{"formula": "AgAl", "sg": "No. 59", "case": "(010) biaxial strain, ε_∥ = +2.4%, ε_⊥ = 0", "xc": "EAM (force field)", "remark": "doubtful: it relaxed to a cell whose proportions differ from the given one's by over 8%", "E_strain [meV atom⁻¹]": 11.81, "average in-plane stress (tensile positive) [GPa]": 4.179}
{"formula": "HfTaSnS₆", "sg": "No. 156", "case": "external pressure of 3 GPa", "xc": "PBE+D3(BJ)", "average volume per atom [Å3/atom]": 19.5}